Task: estimate the LC-ωPBE-D3(BJ)/SMD//B3LYP-D4 result for the MoO₂(OH)-NHMoO₂OH + HF/H₃O⁺ reaction (aq, Mo–N cleavage, cluster model of oxidized Mo nitride surface) (3 more waters included explicitly, 1 mol dm⁻³ etchant with its components already associated, metal first takes up the new ligand) (remark: this method missed its lab check; includes the metal's uptake of water; the metal may hold too few waters; forms with a further bridge, which can be much lower, were left out).
Answer: free energy of the pre-reaction complex with respect to the isolated reactants at 25 °C -21.1 kJ/mol, ΔG_TS1 referenced to the separate reactants (Mo–F bond making and H transfer, T = 25 °C) 6.1 kJ/mol, ΔG(separated reactants → intermediate) at 25 °C, with the bond still intact and a new ligand other than water on the metal -55.2 kJ/mol, Gibbs free energy of TS2 (Mo–N bond cleavage) relative to the separated reactants at 25 °C -16.9 kJ/mol and Gibbs free energy of the product complex relative to the separated reactants at 25 °C -110.6 kJ/mol

Q: What does ωB97M-V/C-PCM//B3LYP-D4 give for the aqueous cleavage of the Si-O bond of the silicon oxynitride cluster model Si(NH₂)₂(OH)-OSiH₃ by HF₂⁻ with NH₄⁺ (associative mechanism, 3 additional explicit waters, preformed etchant complex at 1 mol/L) (remark: this method missed its lab check)?
A: The free energy of the pre-reaction complex with respect to the isolated reactants at 25 °C is 14.3 kJ/mol, the ΔG‡(TS1) vs. separated reactants (Si–F formation, 25 °C) is 41.5 kJ/mol, the ΔG of the first intermediate (adduct) vs. separated reactants at 25 °C is -25.3 kJ/mol, the ΔG(separated reactants → TS2) at 25 °C (H transfer) is 14.4 kJ/mol, the Gibbs free energy of the second intermediate (adduct) relative to the separated reactants at 25 °C is -17.7 kJ/mol and the G(TS3, Si-F forming) − G(separated reactants) at 25 °C is 1.2 kJ/mol.

Q: What does ωB97M-V/C-PCM//B3LYP-D4 give for NH₃-facilitated water attack on cluster-modeled SnO₂ (Sn(OH)₃-OSn(OH)₃) with Sn-O bond rupture in an aqueous medium (hydrolysis in 1 M etchant with 3 extra explicit solvent waters) (remark: this method missed its lab check; includes the metal's uptake of water; the metal may hold too few waters; forms with a further bridge, which can be much lower, were left out)?
A: The free energy of the pre-reaction complex with respect to the isolated reactants at 25 °C is -134.2 kJ/mol, the relative Gibbs free energy of the Sn–O cleavage TS at 25 °C (separated reactants = 0) is -90.7 kJ/mol and the Gibbs free energy of the product complex relative to the separated reactants at 25 °C is -88.2 kJ/mol.

Task: estimate the r²SCAN-D4/SMD//B3LYP-D4 result for the aqueous cleavage of the Ge-Ge bond of GeH2-Ge on an edge of a ten-atom cage cut from germanium and capped with H, as on a (100) face (a cluster model of germanium) by F⁻ (3 additional explicit water molecules, 1 M etchant, direct pathway without adduct formation) (remark: this method missed its lab check).
Answer: free energy of the pre-reaction complex with respect to the isolated reactants at 25 °C 29.8 kJ/mol, Gibbs energy of the first intermediate relative to the separated reactants, with the bond broken and a new group on the center, 25 °C 128.5 kJ/mol, Gibbs energy of the 2nd intermediate with respect to the infinitely separated reactants at 25 °C (bond ruptured, new group attached to the centre) 132.0 kJ/mol, Gibbs free energy of TS3 (Ge-F bond cleavage and H transfer) relative to the separated reactants at 25 °C 142.2 kJ/mol and Gibbs free energy of the product complex relative to the separated reactants at 25 °C 86.5 kJ/mol

Task: estimate the ωB97M-V/C-PCM//B3LYP-D4 result for aqueous H₃PO₄ attack on the In-O bond joining In(OH)₂(H₂O) and OSn(OH)₃ in a cluster model of an In/Ga/Zn/Sn oxide like IGZO or ITO (3 additional explicit H₂O, etchant at 1 mol L⁻¹, path starting with binding of the new group at the metal center) (remark: this method missed its lab check; includes the metal's uptake of water; the metal may hold too few waters; forms with a further bridge, which can be much lower, were left out).
Answer: free energy of the pre-reaction complex with respect to the isolated reactants at 25 °C -110.0 kJ/mol, ΔG‡(TS1) vs. separated reactants (In–O formation, 25 °C) -115.8 kJ/mol, Gibbs free energy of TS2 (In–O bond cleavage) relative to the separated reactants at 25 °C -110.2 kJ/mol and Gibbs free energy of the product complex relative to the separated reactants at 25 °C -128.1 kJ/mol

Task: estimate the r²SCAN-D4/SMD//B3LYP-D4 result for the Si-O bond hydrolysis of SiH₃-OH with H₃PO₄ assistance in aqueous medium (explicit solvation by 3 further H2O, 1 mol dm⁻³ etchant, by an associative mechanism) (remark: this method missed its lab check).
Answer: free energy of the pre-reaction complex with respect to the isolated reactants at 25 °C 9.9 kJ/mol, Gibbs energy of the addition intermediate at 25 °C measured from the isolated reactants 54.7 kJ/mol and Gibbs free energy of the product complex relative to the separated reactants at 25 °C 14.2 kJ/mol

Q: What does ωB97M-V/C-PCM//B3LYP-D4 give for H₂SO₅ oxidation of the Ge–Ge linkage of Ge(GeH₃)(OH)₂-GeH₃ (a molecular model of germanium) in water (3 extra waters included explicitly, relative to the preassociated etchant at 1 M, multistep oxidation path) (remark: this method missed its lab check)?
A: The free energy of the pre-reaction complex with respect to the isolated reactants at 25 °C is 2.4 kJ/mol, the Gibbs energy of the addition intermediate at 25 °C measured from the isolated reactants is 18.8 kJ/mol and the Gibbs free energy of the product complex relative to the separated reactants at 25 °C is -386.7 kJ/mol.

Task: estimate the ωB97M-V/SMD//B3LYP-D4 result for the aqueous oxidation of the Si-Si bond of Si(OH)3-SiH2CH3 (a cluster model of carbon-doped silicon) by peracetic acid (3 more waters included explicitly, 1 mol dm⁻³ etchant, oxidation proceeds stepwise) (remark: this method missed its lab check).
Answer: free energy of the pre-reaction complex with respect to the isolated reactants at 25 °C 22.8 kJ/mol, ΔG_TS1 referenced to the separate reactants (Si–O bond making and H transfer, T = 25 °C) 71.6 kJ/mol, ΔG of the first intermediate (adduct) vs. separated reactants at 25 °C 65.8 kJ/mol, Gibbs free energy of the second intermediate (adduct) relative to the separated reactants at 25 °C 46.2 kJ/mol, TS3 ΔG relative to infinitely separated reactants, Si-O bond formation, Si-Si bond cleavage, O-O bond cleavage and H transfer, 25 °C 73.8 kJ/mol and Gibbs free energy of the product complex relative to the separated reactants at 25 °C -551.5 kJ/mol

Q: What does ωB97M-V/C-PCM//B3LYP-D4 give for the cleavage of the Si–C bond in SiF₃-C(SiH₃)₃ (model cluster for SiC or SiCO) by aqueous HF₂⁻ (explicit solvation by 3 further H2O, 1 mol dm⁻³ etchant, by an associative mechanism) (remark: this method missed its lab check)?
A: The free energy of the pre-reaction complex with respect to the isolated reactants at 25 °C is 40.1 kJ/mol, the ΔG of the first intermediate (adduct) vs. separated reactants at 25 °C is -0.3 kJ/mol, the ΔG(separated reactants → TS2) for Si–F bond formation with transfer of H at 25 °C is 11.8 kJ/mol, the Gibbs free energy of the second intermediate (adduct) relative to the separated reactants at 25 °C is 9.9 kJ/mol, the Gibbs free energy of intermediate 3 (bond cleaved, new group on the central atom) relative to the separated reactants at 25 °C is 87.3 kJ/mol and the Gibbs free energy of the product complex relative to the separated reactants at 25 °C is -108.7 kJ/mol.

Q: What does r²SCAN-D4/SMD//B3LYP-D4 give for the oxidation of the Si–H bond in the silicon cluster model Si(SiH₃)(OH)₂–H by aqueous H₂SO₅ (3 extra waters included explicitly, relative to the preassociated etchant at 1 M, multistep oxidation path) (remark: this method missed its lab check)?
A: The free energy of the pre-reaction complex with respect to the isolated reactants at 25 °C is 10.5 kJ/mol, the ΔG_TS1 referenced to the separate reactants (Si–O bond making and H transfer, T = 25 °C) is 49.8 kJ/mol, the Gibbs energy of the addition intermediate at 25 °C measured from the isolated reactants is 35.4 kJ/mol, the Gibbs energy of the second transition state relative to the separated reactants, H–O forms, Si–H breaks, O–O breaks and 2 H transfers, 25 °C is 43.5 kJ/mol and the Gibbs free energy of the product complex relative to the separated reactants at 25 °C is -444.4 kJ/mol.

Q: What does ωB97M-V/C-PCM//B3LYP-D4 give for the Si(SiH₃)₂F-SiH₃ + ClO⁻ reaction in water (Si–Si bond oxidation, silicon cluster model) (3 more waters included explicitly, 1 mol dm⁻³ etchant, oxidation proceeds stepwise) (remark: this method missed its lab check)?
A: The free energy of the pre-reaction complex with respect to the isolated reactants at 25 °C is 27.8 kJ/mol, the Gibbs energy of the addition intermediate at 25 °C measured from the isolated reactants is -2.2 kJ/mol, the Gibbs energy of the second transition state relative to the separated reactants (Si-O forms, Si-Si breaks and O-Cl breaks, 25 °C) is 31.0 kJ/mol and the Gibbs free energy of the product complex relative to the separated reactants at 25 °C is -494.4 kJ/mol.

Q: What does DLPNO-CCSD(T)/CBS//B3LYP-D4 plus ωB97M-V/SMD solvation give for the aqueous cleavage of the Si-Si bond of SiH(SiH3)2-SiH3 (a cluster model of silicon) by OH⁻ (1 further explicit water, etchant at 1 mol/L, associative path) (remark: this method missed its lab check; with so few waters the separated reactants lie too high, so the etchant seems too reactive)?
A: The free energy of the pre-reaction complex with respect to the isolated reactants at 25 °C is 29.0 kJ/mol, the ΔG‡(TS1) vs. separated reactants (Si–O formation, 25 °C) is 39.9 kJ/mol, the ΔG of the first intermediate (adduct) vs. separated reactants at 25 °C is 15.1 kJ/mol, the relative Gibbs energy of TS2 (Si-Si cleavage, 25 °C, separated reactants = 0) is 31.4 kJ/mol, the Gibbs energy of the 2nd intermediate with respect to the infinitely separated reactants at 25 °C (bond ruptured, new group attached to the centre) is 22.8 kJ/mol and the G(TS3, H transfer) − G(isolated reactants) at 25 °C is 26.1 kJ/mol.

Q: What does DLPNO-CCSD(T)/CBS//B3LYP-D4 plus ωB97M-V/SMD solvation give for the Si-N cleavage reaction in the SiN_x wet etch by aqueous HF (model cluster Si(OH)₃-NH₂) (explicit solvation by 2 further H2O, 1 mol dm⁻³ etchant, by an associative mechanism) (remark: this method missed its lab check)?
A: The free energy of the pre-reaction complex with respect to the isolated reactants at 25 °C is 9.4 kJ/mol, the ΔG‡(TS1) vs. separated reactants (Si–F formation, 25 °C) is 26.9 kJ/mol, the Gibbs energy of the addition intermediate at 25 °C measured from the isolated reactants is -47.8 kJ/mol, the Gibbs free energy of TS2 (Si–N bond cleavage) relative to the separated reactants at 25 °C is -26.0 kJ/mol and the Gibbs free energy of the product complex relative to the separated reactants at 25 °C is -49.8 kJ/mol.

Q: What does ωB97M-V/SMD//B3LYP-D4 give for the aqueous cleavage of the Ge-Ge bond of Ge(OGeH3)(GeH3)2-GeH3 (a cluster model of germanium under its native oxide) by water (3 additional explicit water molecules, pure water, associative mechanism) (remark: this method missed its lab check)?
A: The free energy of the pre-reaction complex with respect to the isolated reactants at 25 °C is 9.2 kJ/mol, the ΔG of the first intermediate (adduct) vs. separated reactants at 25 °C is 137.4 kJ/mol, the relative Gibbs energy of TS2 (Ge-Ge cleavage, 25 °C, separated reactants = 0) is 142.4 kJ/mol, the Gibbs energy of the 2nd intermediate with respect to the infinitely separated reactants at 25 °C (bond ruptured, new group attached to the centre) is 135.0 kJ/mol and the Gibbs free energy of the product complex relative to the separated reactants at 25 °C is 12.9 kJ/mol.

Q: What does r²SCAN-D4/SMD//B3LYP-D4 give for the aqueous reaction of the HF₂⁻ ion with Sc(OH)₂(H₂O)–OSi(OH)₃ (a molecular model of scandium silicate) to cleave the Sc–O linkage (3 additional explicit H₂O, etchant at 1 mol L⁻¹, path starting with binding of the new group at the metal center) (remark: this method missed its lab check; includes the metal's uptake of water; the metal may hold too few waters; forms with a further bridge, which can be much lower, were left out)?
A: The free energy of the pre-reaction complex with respect to the isolated reactants at 25 °C is -75.0 kJ/mol, the ΔG‡(TS1) vs. separated reactants (Sc–F formation, 25 °C) is -54.1 kJ/mol, the ΔG for forming the first intermediate, with the bond unbroken and a new non-water ligand on the metal, from the separate reactants at 25 °C is -100.4 kJ/mol, the ΔG of TS2 vs. separated reactants (Sc–F formation, 25 °C) is -69.3 kJ/mol, the ΔG(separated reactants → Int2) at 25 °C, with the bond still intact and a new ligand other than water on the metal is -118.5 kJ/mol and the free energy of the third transition state (2 hydrogen transfers) relative to the isolated reactants at 25 °C is -105.4 kJ/mol.

Q: What does LC-ωPBE-D3(BJ)/SMD//B3LYP-D4 give for the aqueous cleavage of the Nb-N bond of NbO(OH)2-NHNbO(OH)2 (a cluster model of the oxidised surface of a nitride of Nb) by HF (3 further explicit waters, etchant at 1 mol/L, a path on which the metal first binds the new group) (remark: this method missed its lab check; includes the metal's uptake of water; the metal may hold too few waters; forms with a further bridge, which can be much lower, were left out)?
A: The free energy of the pre-reaction complex with respect to the isolated reactants at 25 °C is -70.1 kJ/mol, the ΔG‡(TS1) vs. separated reactants (Nb–F formation, 25 °C) is -58.9 kJ/mol, the ΔG for forming the first intermediate, with the bond unbroken and a new non-water ligand on the metal, from the separate reactants at 25 °C is -63.8 kJ/mol, the ΔG(separated reactants → Int2) at 25 °C, with the bond still intact and a new ligand other than water on the metal is -111.0 kJ/mol, the Gibbs free energy of TS3 (Nb-N bond cleavage and H transfer) relative to the separated reactants at 25 °C is -80.2 kJ/mol and the Gibbs free energy of the product complex relative to the separated reactants at 25 °C is -157.3 kJ/mol.

Q: What does ωB97M-V/SMD//B3LYP-D4 give for the aqueous cleavage of the Ge-O bond of Ge(GeH3)3-OGeH3 (a cluster model of germanium's native oxide) by acid hydrolysis with H3O⁺ (explicit solvation by 3 further H2O, 1 mol dm⁻³ etchant, by an associative mechanism) (remark: this method missed its lab check)?
A: The free energy of the pre-reaction complex with respect to the isolated reactants at 25 °C is 17.3 kJ/mol, the Gibbs energy of the addition intermediate at 25 °C measured from the isolated reactants is 19.1 kJ/mol, the Gibbs free energy ΔG at 25 °C of the second transition state, in which the Ge–O bond breaks and H is transferred, referenced to infinitely separated reactants is 21.4 kJ/mol and the Gibbs free energy of the product complex relative to the separated reactants at 25 °C is 18.7 kJ/mol.

Q: What does r²SCAN-D4/SMD//B3LYP-D4 give for the aqueous cleavage of the Si-Si bond of SiF-Si at a corner of a ten-atom cage cut from silicon and capped with H, as on a (111) face (a cluster model of silicon) by OH⁻ with N(CH3)4⁺ (3 further explicit waters, etchant at 1 mol/L, its parts already together, associative path) (remark: this method missed its lab check)?
A: The free energy of the pre-reaction complex with respect to the isolated reactants at 25 °C is 28.0 kJ/mol, the ΔG‡(TS1) vs. separated reactants (Si–O formation, 25 °C) is 42.5 kJ/mol, the Gibbs energy of the addition intermediate at 25 °C measured from the isolated reactants is -15.3 kJ/mol, the relative Gibbs free energy of transition state 2 at 25 °C (Si–Si bond cleavage and H transfer, separated reactants taken as zero) is 5.0 kJ/mol and the Gibbs free energy of the product complex relative to the separated reactants at 25 °C is -87.2 kJ/mol.

Q: What does r²SCAN-D4/SMD//B3LYP-D4 give for Si-Si back-bond oxidation of corner Si(OH)-Si on an H-saturated Si10 cluster mimicking a (111) silicon face, by H₂O₂ and HCl in water (3 extra waters included explicitly, relative to the preassociated etchant at 1 M, multistep oxidation path) (remark: this method missed its lab check)?
A: The free energy of the pre-reaction complex with respect to the isolated reactants at 25 °C is 16.7 kJ/mol, the ΔG_TS1 referenced to the separate reactants (Si–O bond making and H transfer, T = 25 °C) is 80.8 kJ/mol, the Gibbs energy of the addition intermediate at 25 °C measured from the isolated reactants is 75.6 kJ/mol, the G_rel of TS2 (Si–O formation + Si–Si scission + O–O scission + H transfer, 25 °C, zero at isolated reactants) is 72.9 kJ/mol and the Gibbs free energy of the product complex relative to the separated reactants at 25 °C is -479.3 kJ/mol.

Task: estimate the PBE0-D3(BJ)/SMD//B3LYP-D4 result for the aqueous GeH(OH)₂-SiH₃ + NH₂O⁻ reaction (Ge–Si cleavage, SiGe cluster model) (explicit solvation by 3 further H2O, 1 mol dm⁻³ etchant, by an associative mechanism) (remark: this method missed its lab check).
Answer: free energy of the pre-reaction complex with respect to the isolated reactants at 25 °C -4.6 kJ/mol, ΔG_TS1 referenced to the separate reactants (Ge–O bond making and H transfer, T = 25 °C) 18.6 kJ/mol, ΔG of the first intermediate (adduct) vs. separated reactants at 25 °C 12.9 kJ/mol, Gibbs free energy of TS2 (Ge–Si bond cleavage) relative to the separated reactants at 25 °C 87.2 kJ/mol, Gibbs energy of the 2nd intermediate with respect to the infinitely separated reactants at 25 °C (bond ruptured, new group attached to the centre) 66.3 kJ/mol and G(TS3, H transfer) − G(isolated reactants) at 25 °C 76.1 kJ/mol

Q: What does r²SCAN-D4/SMD//B3LYP-D4 give for H₃PO₄-mediated Si–O bond scission in the SiO₂ model cluster Si(OSiH₃)F₂-OSiH₃ in water (explicit solvation by 4 further H2O, 1 mol dm⁻³ etchant, by an associative mechanism) (remark: this method missed its lab check)?
A: The free energy of the pre-reaction complex with respect to the isolated reactants at 25 °C is 27.0 kJ/mol, the ΔG‡(TS1) vs. separated reactants (Si–O formation, 25 °C) is 44.7 kJ/mol, the ΔG of the first intermediate (adduct) vs. separated reactants at 25 °C is 24.5 kJ/mol, the Gibbs free energy of the second intermediate (adduct) relative to the separated reactants at 25 °C is 42.7 kJ/mol, the Gibbs free energy of TS3 (Si-O bond cleavage) relative to the separated reactants at 25 °C is 52.2 kJ/mol and the Gibbs free energy of the product complex relative to the separated reactants at 25 °C is 42.0 kJ/mol.

Q: What does PBE0-D3(BJ)/SMD//B3LYP-D4 give for the aqueous oxidation of the Ge-Ge bond of Ge(OH)2-Ge on an edge of a ten-atom cage cut from germanium and capped with H, as on a (100) face (a cluster model of germanium) by peracetic acid (3 more waters included explicitly, 1 mol dm⁻³ etchant, oxidation proceeds stepwise) (remark: this method missed its lab check)?
A: The free energy of the pre-reaction complex with respect to the isolated reactants at 25 °C is 10.1 kJ/mol, the Gibbs activation energy ΔG‡ of TS1 measured from the separate reactants (2 H transfers with formation of the Ge-O bond, 25 °C) is 71.5 kJ/mol, the ΔG of the first intermediate (adduct) vs. separated reactants at 25 °C is 68.1 kJ/mol, the ΔG(separated reactants → TS2) at 25 °C (H transfer) is 68.8 kJ/mol, the Gibbs free energy of the second intermediate (adduct) relative to the separated reactants at 25 °C is 35.1 kJ/mol and the Gibbs energy of the third transition state relative to the separated reactants (2 Ge-O bonds form, Ge-Ge breaks and O-O breaks, 25 °C) is 82.2 kJ/mol.

Q: What does DLPNO-CCSD(T)/CBS//B3LYP-D4 plus ωB97M-V/SMD solvation give for the aqueous cleavage of the Si-O bond of Si(CH3)(OH)2-OSiH3 (a cluster model of a low-k organosilicate) by H3PO4 (no further explicit waters, etchant at 1 mol/L, direct path with no adduct) (remark: this method missed its lab check)?
A: The free energy of the pre-reaction complex with respect to the isolated reactants at 25 °C is 9.6 kJ/mol, the free-energy level of the transition state relative to the separated reactants, Si-O bond making with Si-O scission and H transfer, 25 °C is 104.1 kJ/mol and the Gibbs free energy of the product complex relative to the separated reactants at 25 °C is 19.8 kJ/mol.

Q: What does r²SCAN-D4/SMD//B3LYP-D4 give for cleavage of the Si–O bond of Si(CH₃)(OH)₂–OSi(OH)₃ in water by HO₂⁻ acting without breaking its own O–O bond (cluster model of a low-k organosilicate dielectric) (explicit solvation by 3 further H2O, 1 mol dm⁻³ etchant, by an associative mechanism) (remark: this method missed its lab check)?
A: The free energy of the pre-reaction complex with respect to the isolated reactants at 25 °C is -29.1 kJ/mol, the ΔG‡(TS1) vs. separated reactants (Si–O formation, 25 °C) is 13.7 kJ/mol, the Gibbs energy of the addition intermediate at 25 °C measured from the isolated reactants is 7.2 kJ/mol, the Gibbs free energy ΔG at 25 °C of the second transition state, in which the Si–O bond breaks and H is transferred, referenced to infinitely separated reactants is 41.7 kJ/mol and the Gibbs free energy of the product complex relative to the separated reactants at 25 °C is -2.7 kJ/mol.

Q: What does ωB97M-V/SMD//B3LYP-D4 give for the aqueous SiH(GeH₃)(OH)-GeH₃ + NH₂O⁻ reaction (Si–Ge cleavage, SiGe cluster model) (explicit solvation by 3 further H2O, 1 mol dm⁻³ etchant, by an associative mechanism) (remark: this method missed its lab check)?
A: The free energy of the pre-reaction complex with respect to the isolated reactants at 25 °C is -25.6 kJ/mol, the ΔG_TS1 referenced to the separate reactants (Si–O bond making and H transfer, T = 25 °C) is 11.6 kJ/mol, the ΔG of the first intermediate (adduct) vs. separated reactants at 25 °C is -15.2 kJ/mol, the Gibbs free energy of TS2 (Si–Ge bond cleavage) relative to the separated reactants at 25 °C is -11.4 kJ/mol, the Gibbs energy of the 2nd intermediate with respect to the infinitely separated reactants at 25 °C (bond ruptured, new group attached to the centre) is -29.9 kJ/mol and the G(TS3, H transfer) − G(isolated reactants) at 25 °C is -16.0 kJ/mol.

Q: What does r²SCAN-D4/SMD//B3LYP-D4 give for water-induced In–As bond scission in aqueous In(OH)₂(H₂O)-AsH₂ (a molecular model of InAs) (hydrolytic cleavage in neat water with 2 additional explicit waters) (remark: this method missed its lab check; includes the metal's uptake of water; the metal may hold too few waters)?
A: The free energy of the pre-reaction complex with respect to the isolated reactants at 25 °C is -15.3 kJ/mol, the TS1 free energy relative to the separate reactants at 25 °C (3 H transfers) is 78.1 kJ/mol, the free energy of the intermediate with respect to the isolated reactants at 25 °C (bond unbroken, no new group on the metal center except water) is 37.9 kJ/mol, the Gibbs free energy of TS2 (In–As bond cleavage) relative to the separated reactants at 25 °C is 45.0 kJ/mol and the Gibbs free energy of the product complex relative to the separated reactants at 25 °C is 40.7 kJ/mol.

Task: estimate the r²SCAN-D4/SMD//B3LYP-D4 result for the aqueous cleavage of the Si-N bond of Si(OSiH3)3-NHSiH3 (a cluster model of silicon oxynitride) by HF with H3PO4 (3 further explicit waters, etchant at 1 mol/L, its parts already together, associative path) (remark: this method missed its lab check).
Answer: free energy of the pre-reaction complex with respect to the isolated reactants at 25 °C 22.7 kJ/mol, Gibbs activation energy ΔG‡ of TS1 measured from the separate reactants (2 H transfers with formation of the Si-F bond, 25 °C) 50.8 kJ/mol, Gibbs energy of the addition intermediate at 25 °C measured from the isolated reactants 3.9 kJ/mol, Gibbs free energy of TS2 (Si–N bond cleavage) relative to the separated reactants at 25 °C 17.8 kJ/mol and Gibbs free energy of the product complex relative to the separated reactants at 25 °C -28.9 kJ/mol

Q: What does LC-ωPBE-D3(BJ)/SMD//B3LYP-D4 give for the aqueous cleavage of the Hf-O bond of HfF3-OSi(OH)3 (a cluster model of a silicate of Hf) by HF with H3O⁺ (3 further explicit waters, etchant at 1 mol/L, its parts already together, a path on which the metal first binds the new group) (remark: this method missed its lab check; includes the metal's uptake of water; the metal may hold too few waters; forms with a further bridge, which can be much lower, were left out)?
A: The free energy of the pre-reaction complex with respect to the isolated reactants at 25 °C is -57.5 kJ/mol, the ΔG_TS1 referenced to the separate reactants (Hf–F bond making and H transfer, T = 25 °C) is -21.0 kJ/mol, the ΔG(separated reactants → intermediate) at 25 °C, with the bond still intact and a new ligand other than water on the metal is -69.1 kJ/mol, the Gibbs free energy of TS2 (Hf–O bond cleavage) relative to the separated reactants at 25 °C is -53.7 kJ/mol and the Gibbs free energy of the product complex relative to the separated reactants at 25 °C is -79.1 kJ/mol.

Task: estimate the r²SCAN-D4/SMD//B3LYP-D4 result for the gallium silicate model compound SiF₃-OGa(OH)₂(H₂O) undergoing Si–O cleavage by HF in aqueous medium (explicit solvation by 3 further H2O, 1 mol dm⁻³ etchant, by an associative mechanism) (remark: this method missed its lab check; includes the metal's uptake of water; the metal may hold too few waters; forms with a further bridge, which can be much lower, were left out).
Answer: free energy of the pre-reaction complex with respect to the isolated reactants at 25 °C -20.1 kJ/mol, ΔG‡(TS1) vs. separated reactants (Si–F formation, 25 °C) -5.4 kJ/mol, ΔG of the first intermediate (adduct) vs. separated reactants at 25 °C -29.4 kJ/mol, ΔG(separated reactants → TS2) at 25 °C (H transfer) -27.5 kJ/mol, Gibbs free energy of the second intermediate (adduct) relative to the separated reactants at 25 °C -27.1 kJ/mol and G(TS3, Si-O forming) − G(separated reactants) at 25 °C -5.0 kJ/mol

Task: estimate the ωB97M-V/SMD//B3LYP-D4 result for the SiH(OH)-Si bond along an edge of a ten-atom silicon cage with H caps, as on Si(100), under aqueous H₂O₂/F⁻ oxidation (3 extra waters included explicitly, relative to the preassociated etchant at 1 M, multistep oxidation path) (remark: this method missed its lab check).
Answer: free energy of the pre-reaction complex with respect to the isolated reactants at 25 °C 5.2 kJ/mol, Gibbs activation energy ΔG‡ of TS1 measured from the separate reactants (2 H transfers with formation of the Si-O bond, 25 °C) 58.9 kJ/mol, Gibbs energy of the addition intermediate at 25 °C measured from the isolated reactants 48.0 kJ/mol, TS2 free energy at 25 °C referenced to infinitely separated reactants (Si-O bond making, Si-Si and O-O bond breaking, 2 H transfers) 57.1 kJ/mol and Gibbs free energy of the product complex relative to the separated reactants at 25 °C -489.5 kJ/mol

Q: What does ωB97M-V/SMD//B3LYP-D4 give for the aqueous cleavage of the Si-O bond of Si(OH)F2-OH by HO2⁻ (keeping its O-O bond) (explicit solvation by 3 further H2O, 1 mol dm⁻³ etchant, by an associative mechanism) (remark: this method missed its lab check)?
A: The free energy of the pre-reaction complex with respect to the isolated reactants at 25 °C is -33.0 kJ/mol, the ΔG‡(TS1) vs. separated reactants (Si–O formation, 25 °C) is 8.8 kJ/mol, the Gibbs energy of the addition intermediate at 25 °C measured from the isolated reactants is -38.1 kJ/mol, the Gibbs free energy ΔG at 25 °C of the second transition state, in which the Si–O bond breaks and H is transferred, referenced to infinitely separated reactants is 36.9 kJ/mol and the Gibbs free energy of the product complex relative to the separated reactants at 25 °C is -9.6 kJ/mol.

Q: What does PBE0-D3(BJ)/SMD//B3LYP-D4 give for the wet-etch step cleaving the Si-H bond of SiH(CH₃)₂-H (cluster model of H-rich SiC or SiCO) with OH⁻ in water (explicit solvation by 3 further H2O, 1 mol dm⁻³ etchant, by an associative mechanism) (remark: this method missed its lab check)?
A: The free energy of the pre-reaction complex with respect to the isolated reactants at 25 °C is 27.6 kJ/mol, the ΔG‡(TS1) vs. separated reactants (Si–O formation, 25 °C) is 75.5 kJ/mol, the ΔG of the first intermediate (adduct) vs. separated reactants at 25 °C is 71.0 kJ/mol, the Gibbs free energy of TS2 (Si–H bond cleavage) relative to the separated reactants at 25 °C is 77.0 kJ/mol, the Gibbs energy of the 2nd intermediate with respect to the infinitely separated reactants at 25 °C (bond ruptured, new group attached to the centre) is 36.9 kJ/mol and the Gibbs free energy of the product complex relative to the separated reactants at 25 °C is -58.8 kJ/mol.